Simulation summary

Lu2BiGaS6 in No. 11
functional: r2SCAN+rVV10
number of 4s electrons per gallium atom in filled states: 0.9
centroid of the occupied Ga 4s PDOS (E_VBM = 0): -7.41 eV
number of 4p electrons per gallium atom in filled states: 1.6
number of 3p electrons per sulfur atom in filled states: 4.7
centroid of the occupied S 3p PDOS (E_VBM = 0): -2.09 eV

Ba2Zn2(PO4)2(TeO3) in No. 14
functional: r2SCAN shifted to the HSE06 gap
long-wavelength refractive index: 1.75
clamped-ion dielectric permittivity ε(∞): 3.07
index of refraction at 589 nm: 1.77
long-wavelength birefringence: 0.036
birefringence at a wavelength of 589 nm: 0.039
Abbe coefficient: 46